Computed values

## amorphous Ga-Zn-O with Ga:Zn = 2:1, H atom (neighbours Ga at 1.64 Å (which has 3 O), Zn at 1.82 Å (3 O); nearest O at 2.72 and 2.81 Å) at interstitial H (charge -1; as H on metal; nearest metals Ga at 1.6 Å, Zn at 1.8 Å, Zn at 3.0 Å, Ga at 3.4 Å and Ga at 3.4 Å)
HSE06 on r2SCAN geometries results
remark: such values missed their lab check, which had only other elements; a learned potential made the glass; usually not the lowest form at this charge
²H quadrupolar coupling constant (C_Q): 0.072 MHz
electric field gradient asymmetry parameter: 0.20

## InGaZnO₄ quenched into the amorphous state at 270 K ps⁻¹, H atom (of a hydroxyl; nearest O at 0.974 and 2.05 Å; its O has In at 2.15 Å (which has 5 O), Zn at 2.30 Å (5 O), In at 2.42 Å (5 O)) at interstitial H (charge +1; as a hydroxyl; nearest metals Zn at 2.6 Å, In at 2.6 Å, In at 2.7 Å, Zn at 2.9 Å and Ga at 3.2 Å)
LAK on r2SCAN geometries results
remark: such values missed their lab check, which had only other elements; a learned potential made the glass; includes a lasting rearrangement of the glass
²H quadrupolar coupling constant (C_Q): 0.273 MHz
electric field gradient asymmetry parameter: 0.06

## amorphous indium gallium zinc oxide with an atomic ratio of In:Ga:Zn = 3:2:1, H atom (neighbours In at 1.80 Å (which has 5 O), In at 2.36 Å (5 O); nearest O at 2.77 and 2.83 Å) at an O vacancy holding one H (charge +1; as H on metal; the missing O was bonded to 3 In; nearest metals In at 2.0 Å, In at 2.5 Å, In at 3.2 Å, In at 3.3 Å and Ga at 3.5 Å)
HSE06 on r2SCAN geometries results
remark: such values missed their lab check, which had only other elements; a learned potential made the glass
²H quadrupolar coupling constant (C_Q): 0.044 MHz
electric field gradient asymmetry parameter: 0.26

## amorphous indium gallium zinc oxide with an atomic ratio of In:Ga:Zn = 4:1:1, H atom (neighbours In at 1.77 Å (which has 5 O); nearest O at 2.64 and 2.72 Å) at an O vacancy holding one H (charge -1; as H on metal; the missing O was bonded to 2 In, 1 Ga and 1 Zn; nearest metals Zn at 2.0 Å, In at 2.2 Å, In at 2.3 Å, Ga at 2.5 Å and Ga at 3.3 Å)
LAK on r2SCAN geometries results
remark: such values missed their lab check, which had only other elements; a learned potential made the glass; it may ionize in a larger cell; metals trap two of the electrons, and in HSE06 such forms are almost never as stable as charge +1
²H quadrupolar coupling constant (C_Q): 0.059 MHz
electric field gradient asymmetry parameter: 0.01

## amorphous In-Ga oxide (In:Ga = 1:5), H atom (neighbours Ga at 1.54 Å (which has 3 O); nearest O at 2.59 and 2.77 Å) at an O vacancy holding one H (charge -1; as H on metal; the missing O was bonded to 1 In and 2 Ga; nearest metals Ga at 1.7 Å, In at 1.9 Å, Ga at 2.1 Å, Ga at 3.1 Å and Ga at 3.6 Å)
HSE06 on r2SCAN geometries results
remark: such values missed their lab check, which had only other elements; a learned potential made the glass; metals trap two of the electrons, and in HSE06 such forms are almost never as stable as charge +1
²H quadrupolar coupling constant (C_Q): 0.081 MHz
electric field gradient asymmetry parameter: 0.01

## amorphous In-Ga-Zn oxide (In:Ga:Zn = 1:2:1), H atom (neighbours Ga at 1.57 Å (which has 3 O); nearest O at 2.70 and 2.73 Å) at an O vacancy holding two H (charge +2; as one H on metal and a hydroxyl; the missing O was bonded to 2 Ga and 1 Zn; nearest metals Ga at 1.6 Å, Zn at 2.7 Å, Ga at 2.8 Å, Ga at 2.8 Å and Ga at 3.1 Å)
r²SCAN results
remark: such values missed their lab check, which had only other elements; a learned potential made the glass
²H quadrupolar coupling constant (C_Q): 0.070 MHz
electric field gradient asymmetry parameter: 0.07

## amorphous In-Ga-O with In:Ga = 2:1, H atom (neighbours In at 1.89 Å (which has 5 O), In at 2.02 Å (5 O), In at 2.18 Å (5 O); nearest O at 2.53 and 2.58 Å) at an O vacancy holding one H (charge +1; as H on metal; the missing O was bonded to 3 In and 1 Ga; nearest metals In at 2.2 Å, In at 2.2 Å, In at 2.2 Å, Ga at 2.3 Å and Ga at 4.0 Å)
r²SCAN results
remark: such values missed their lab check, which had only other elements; a learned potential made the glass; the sign means little, as η is near 1
²H quadrupolar coupling constant (C_Q): -0.035 MHz
electric field gradient asymmetry parameter: 0.90

## amorphous In-Zn-O with In:Zn = 1:3, H atom (neighbours Zn at 1.58 Å (which has 3 O); nearest O at 2.69 and 2.85 Å) at an O vacancy holding one H (charge -1; as H on metal; the missing O was bonded to 2 In and 2 Zn; nearest metals Zn at 2.1 Å, In at 2.2 Å, In at 2.3 Å, Zn at 2.8 Å and Zn at 3.0 Å)
LAK on r2SCAN geometries results
remark: such values missed their lab check, which had only other elements; a learned potential made the glass; it may ionize in a larger cell; metals trap two of the electrons, and in HSE06 such forms are almost never as stable as charge +1
²H quadrupolar coupling constant (C_Q): 0.067 MHz
electric field gradient asymmetry parameter: 0.06

## amorphous In-Ga oxide (In:Ga = 1:2), H atom (neighbours Ga at 1.57 Å (which has 3 O); nearest O at 2.39 and 2.50 Å) at interstitial H (charge -1; as H on metal; nearest metals Ga at 1.6 Å, Ga at 2.2 Å, Ga at 2.6 Å, In at 2.8 Å and Ga at 3.1 Å)
LAK on r2SCAN geometries results
remark: such values missed their lab check, which had only other elements; a learned potential made the glass; usually not the lowest form at this charge
²H quadrupolar coupling constant (C_Q): 0.078 MHz
electric field gradient asymmetry parameter: 0.20

## amorphous In-Ga-O with In:Ga = 1:1, H atom (neighbours Ga at 1.56 Å (which has 3 O), In at 2.05 Å (5 O); nearest O at 2.37 and 2.46 Å) at an O vacancy holding one H (charge +1; as H on metal; the missing O was bonded to 2 In and 2 Ga; nearest metals Ga at 1.6 Å, In at 2.2 Å, In at 2.3 Å, Ga at 2.6 Å and Ga at 3.6 Å)
HSE06 on r2SCAN geometries results
remark: such values missed their lab check, which had only other elements; a learned potential made the glass
²H quadrupolar coupling constant (C_Q): 0.098 MHz
electric field gradient asymmetry parameter: 0.13

## amorphous In-Zn-O with In:Zn = 2:1, H atom (neighbours In at 1.87 Å (which has 5 O), In at 2.31 Å (4 O); nearest O at 2.59 and 2.67 Å) at an O vacancy holding two H (charge 0; as two H on metals; the missing O was bonded to 3 In and 1 Zn; nearest metals In at 2.0 Å, In at 2.1 Å, In at 2.4 Å, Zn at 2.7 Å and In at 3.3 Å)
r²SCAN results
remark: such values missed their lab check, which had only other elements; a learned potential made the glass
²H quadrupolar coupling constant (C_Q): 0.034 MHz
electric field gradient asymmetry parameter: 0.24

## amorphous indium gallium zinc oxide with an atomic ratio of In:Ga:Zn = 1:4:1, H atom (of a hydroxyl; nearest O at 0.971 and 2.42 Å; its O has Ga at 1.87 Å (which has 4 O), In at 2.25 Å (6 O)) at interstitial H (charge +1; as a hydroxyl; nearest metals Ga at 2.3 Å, In at 2.8 Å, Ga at 3.0 Å, Zn at 3.1 Å and Ga at 3.2 Å)
HSE06 on r2SCAN geometries results
remark: such values missed their lab check, which had only other elements; a learned potential made the glass; includes a lasting rearrangement of the glass
²H quadrupolar coupling constant (C_Q): 0.285 MHz
electric field gradient asymmetry parameter: 0.11

## amorphous Ga-Zn oxide (Ga:Zn = 1:2), H atom (of a hydroxyl; nearest O at 0.974 and 1.98 Å; its O has Ga at 1.92 Å (which has 4 O), Zn at 2.12 Å (4 O), Zn at 2.34 Å (5 O)) at interstitial H (charge -1; as a hydroxyl; nearest metals Zn at 2.5 Å, Ga at 2.5 Å, Zn at 2.6 Å, Zn at 2.7 Å and Zn at 3.0 Å)
LAK on r2SCAN geometries results
remark: such values missed their lab check, which had only other elements; a learned potential made the glass; metals trap two of the electrons, and in HSE06 such forms are almost never as stable as charge +1; includes a lasting rearrangement of the glass
²H quadrupolar coupling constant (C_Q): 0.267 MHz
electric field gradient asymmetry parameter: 0.05

## amorphous Ga-Zn oxide (Ga:Zn = 1:5), H atom (of a hydroxyl; nearest O at 1.003 and 1.69 Å; its O has Zn at 1.92 Å (which has 4 O), Zn at 2.08 Å (5 O), Zn at 2.09 Å (4 O)) at interstitial H (charge +1; as a hydroxyl; nearest metals Zn at 2.5 Å, Zn at 2.6 Å, Zn at 2.6 Å, Zn at 2.7 Å and Zn at 2.7 Å)
LAK on r2SCAN geometries results
remark: such values missed their lab check, which had only other elements; a learned potential made the glass; includes a lasting rearrangement of the glass
²H quadrupolar coupling constant (C_Q): 0.185 MHz
electric field gradient asymmetry parameter: 0.04

## amorphous indium gallium zinc oxide with an atomic ratio of In:Ga:Zn = 3:1:1, H atom (of a hydroxyl; nearest O at 1.015 and 1.59 Å; its O has Ga at 1.93 Å (which has 4 O), Zn at 2.08 Å (5 O), In at 2.22 Å (6 O)) at interstitial H (charge -1; as a hydroxyl; nearest metals Ga at 2.4 Å, Zn at 2.5 Å, In at 2.6 Å, In at 2.8 Å and In at 2.9 Å)
r²SCAN results
remark: such values missed their lab check, which had only other elements; a learned potential made the glass; it may ionize in a larger cell; metals trap two of the electrons, and in HSE06 such forms are almost never as stable as charge +1; includes a lasting rearrangement of the glass
²H quadrupolar coupling constant (C_Q): 0.159 MHz
electric field gradient asymmetry parameter: 0.07

## amorphous Ga-Zn oxide (Ga:Zn = 1:1), H atom (neighbours Zn at 1.74 Å (which has 3 O), Zn at 1.79 Å (4 O); nearest O at 2.54 and 2.56 Å) at interstitial H (charge -1; as H on metal; nearest metals Zn at 1.7 Å, Zn at 1.8 Å, Zn at 2.3 Å, Zn at 2.4 Å and Zn at 2.7 Å)
LAK on r2SCAN geometries results
remark: such values missed their lab check, which had only other elements; a learned potential made the glass; usually not the lowest form at this charge; includes a lasting rearrangement of the glass
²H quadrupolar coupling constant (C_Q): 0.036 MHz
electric field gradient asymmetry parameter: 0.48